H loss from SiH<sub>4</sub>* to give SiH<sub>3</sub>* and H* on the Si-terminated (112) facet of tetragonal-phase WSi<sub>2</sub> already carrying 14.5 O adatoms per nm², surface cell area 1.24 nm²; r²SCAN+rVV10//rev-vdW-DF2 (remark: the same calculation in rev-vdW-DF2 missed its lab check on clean surfaces' barriers; the layer has a lower arrangement that the search missed; the barrier may be too high, as the path starts above the reactants' lowest state; the surface itself rearranges; the layer rearranges into a higher form than its reference, and a lower one may exist; may include a further rebuilding of the surface); transition-state energy relative to the gas-phase reactant 1.88 eV
alpha-Al<sub>2</sub>O<sub>3</sub>, vanadium substitutional on aluminum, [defect] = 1×10²⁰ cm⁻³, q = +2, ignoring scattering from mobile carriers; PBEsol (partly with r²SCAN force constants) + T-matrix and Boltzmann transport (remark: the same calculation in r2SCAN missed its lab check on dopants that give free carriers; the defect's scattering is probably a little low); average inverse phonon lifetime due to defects at 2 THz 0.58 ns⁻¹; average inverse phonon lifetime due to defects at 3 THz 3.8 ns⁻¹; average inverse phonon lifetime due to defects at 4 THz 20 ns⁻¹; average inverse phonon lifetime due to defects at 6 THz 190 ns⁻¹; average inverse phonon lifetime due to defects at 8 THz 150 ns⁻¹; average inverse phonon lifetime due to defects at 12 THz 150 ns⁻¹
SiH<sub>3</sub>Cl(ads) → SiH<sub>3</sub>(ads) + Cl(ads) on Ni-terminated δ-Ni<sub>2</sub>Si(100) (axes b < a < c), Si-precovered at 13.4 nm⁻², surface cell area 1.05 nm²; harmonic transition-state theory on RPBE//rev-vdW-DF2 (remark: the surface itself rearranges); log10 of the reverse rate constant in s⁻¹ at 300 °C, per site at unit coverages -5.5
bixbyite In<sub>2</sub>O<sub>3</sub>, Sn<sub>In</sub>–O<sub>i</sub>, charge 0, spin 1/2, on the In site with 6 O at a mean 2.19 Å, about C1 symmetry, nucleus: O with 4 In at 2.08 to 2.25 Å, 2.52 Å from the atom with the most spin; HSE06 hybrid DFT (remark: this charge is never the stable one); PAW-sphere p spin population of the atom 0.023 electrons